First-principles data

With DFT (r2SCAN), we obtain for Li₃AuMn₂O₄ [Fddd, No. 70] a net magnetic moment of 0.00 μB/atom.
With hybrid DFT (HSE06), we obtain for CdNiO₂ [P3m1, No. 156] (at the lattice parameters of CdZnO₂) a net magnetic moment of 0.50 μB/atom.
With r2SCAN+rVV10, we obtain for FeMo₂ [P3̄m1, No. 164] (ordered P3̄m1 structure with 42% unlike-atom pairs) a net magnetic moment of 0.82 μB/atom.
With DFT (r2SCAN), we obtain for HfReS2Se2 [P-6m2] (on the lattice of MoReS2Se2) a net magnetic moment of 0.11 μB/atom.